a-InGaZnO4 (cooling rate 270 K/ps), Ga atom (bonded to 5 O; 3.36 Å from the defect) at interstitial H (charge -1; as H on metal; nearest metals Ga at 1.5 Å, Zn at 2.5 Å, In at 2.6 Å, Zn at 2.9 Å and In at 3.3 Å) by LAK on r2SCAN geometries (remark: such values missed their lab check; a learned potential made the glass; usually not the lowest form at this charge) => quadrupole interaction constant C_Q of the ⁷¹Ga nucleus 11.6 MHz
amorphous indium gallium zinc oxide with an atomic ratio of In:Ga:Zn = 1:3:2, Ga atom (bonded to 4 O; 3.42 Å from the defect) at an O vacancy (charge 0; the missing O was bonded to 1 In, 1 Ga and 2 Zn; nearest metals Ga at 1.4 Å, Zn at 1.4 Å, In at 2.5 Å, Zn at 2.7 Å and Zn at 3.4 Å) by HSE06 on r2SCAN geometries (remark: such values missed their lab check; a learned potential made the glass) => quadrupole interaction constant C_Q of the ⁷¹Ga nucleus 14.5 MHz
amorphous In-Ga-Zn oxide (In:Ga:Zn = 1:2:1), Ga atom (bonded to 4 O; 3.50 Å from the defect) at an O vacancy (charge 0; the missing O was bonded to 1 In, 2 Ga and 1 Zn; nearest metals In at 1.4 Å, Ga at 1.8 Å, Zn at 2.5 Å, Ga at 2.5 Å and Ga at 3.5 Å) by HSE06 on r2SCAN geometries (remark: such values missed their lab check; a learned potential made the glass; the sign means little, as η is near 1) => quadrupole interaction constant C_Q of the ⁷¹Ga nucleus -20.0 MHz
amorphous In-Ga-Zn oxide (In:Ga:Zn = 4:2:3), Ga atom (bonded to 4 O; 3.16 Å from the defect) at an O vacancy holding one H (charge +1; as H on metal; the missing O was bonded to 1 In, 1 Ga and 1 Zn; nearest metals Ga at 2.0 Å, Zn at 2.0 Å, In at 2.2 Å, In at 3.2 Å and In at 3.3 Å) by LAK on r2SCAN geometries (remark: such values missed their lab check; a learned potential made the glass; includes a lasting rearrangement of the glass) => quadrupole interaction constant C_Q of the ⁷¹Ga nucleus -6.2 MHz
amorphous Ga2O3, Ga atom (bonded to 4 O; 2.96 Å from the defect) at an O vacancy (charge +2; the missing O was bonded to 2 Ga; nearest metals Ga at 2.4 Å, Ga at 2.7 Å, Ga at 3.0 Å, Ga at 3.3 Å and Ga at 3.5 Å) by HSE06 on r2SCAN geometries (remark: such values missed their lab check; a learned potential made the glass) => quadrupole interaction constant C_Q of the ⁷¹Ga nucleus -23.8 MHz
amorphous In-Ga-O with In:Ga = 2:1, Ga atom (bonded to 4 O; to 5 O without the defect; 3.54 Å from the defect) at an O vacancy (charge +2; the missing O was bonded to 2 In and 1 Ga; nearest metals Ga at 1.8 Å, In at 2.5 Å, In at 2.6 Å, In at 2.9 Å and In at 3.4 Å) by LAK on r2SCAN geometries (remark: such values missed their lab check; a learned potential made the glass; includes a lasting rearrangement of the glass) => quadrupole interaction constant C_Q of the ⁷¹Ga nucleus 18.5 MHz
amorphous Ga-Zn-O with Ga:Zn = 1:1, Ga atom (bonded to 4 O; 3.68 Å from the defect) at an O vacancy (charge 0; the missing O was bonded to 1 Ga and 2 Zn; nearest metals Ga at 1.4 Å, Zn at 1.6 Å, Zn at 2.2 Å, Ga at 3.1 Å and Ga at 3.5 Å) by HSE06 on r2SCAN geometries (remark: such values missed their lab check; a learned potential made the glass) => quadrupole interaction constant C_Q of the ⁷¹Ga nucleus -23.9 MHz
amorphous In-Ga-O with In:Ga = 3:1, Ga atom (bonded to 4 O; 2.76 Å from the defect) at interstitial H (charge -1; as a hydroxyl; nearest metals In at 2.6 Å, Ga at 2.8 Å, Ga at 2.8 Å, In at 2.9 Å and Ga at 3.0 Å) by r2SCAN (remark: such values missed their lab check; a learned potential made the glass; it may ionize in a larger cell; metals trap two of the electrons, and in HSE06 such forms are almost never as stable as charge +1) => quadrupole interaction constant C_Q of the ⁷¹Ga nucleus 18.3 MHz, EFG tensor asymmetry 0.10
amorphous In-Ga oxide (In:Ga = 1:1), Ga atom (bonded to 5 O; 3.71 Å from the defect) at an O vacancy holding one H (charge -1; as H on metal; the missing O was bonded to 1 In and 2 Ga; nearest metals Ga at 1.9 Å, Ga at 2.0 Å, In at 2.2 Å, In at 3.1 Å and Ga at 3.2 Å) by HSE06 on r2SCAN geometries (remark: such values missed their lab check; a learned potential made the glass; it may ionize in a larger cell; metals trap two of the electrons, and in HSE06 such forms are almost never as stable as charge +1) => quadrupole interaction constant C_Q of the ⁷¹Ga nucleus 17.9 MHz
amorphous indium gallium zinc oxide with an atomic ratio of In:Ga:Zn = 2:2:1, Ga atom (bonded to 5 O at 1.85 to 2.07 Å), defect-free, quenched sample 3 by HSE06 on r2SCAN geometries (remark: such values missed their lab check; a learned potential made the glass) => quadrupole interaction constant C_Q of the ⁷¹Ga nucleus -15.7 MHz